Calculated properties

grain boundary diffusion of Ti along the Σ5 (310)[001] symmetric tilt grain boundary in fcc Al | r²SCAN (remark: this method missed its lab check; may depend on the cell's width) | vacancy-mediated migration barrier of substitutional Ti on Al sites along [1-30], as an Ti–vacancy pair: 1.31 eV